First-principles data

Compound; System; Method; Remark; Zr-O bond length (min) [Å]; Maximum bond distance r_max(Zr–O) [Å]; r(Zr_surf–I_ads) [Å]
clean monoclinic ZrO₂(-111) surface; "surface Zr atom (bonded to 6 O, and to I of the adsorbate; 1.3 Å below the adsorbate-free surface's top heavy atom; one of 3 alike) beside reacted SiH2I2 (split into H2ISi (on O and Zr) and I (on Zr)), coverage = 0.75/nm2"; r2SCAN+rVV10; other products may be lower; 2.06; 2.20; 3.02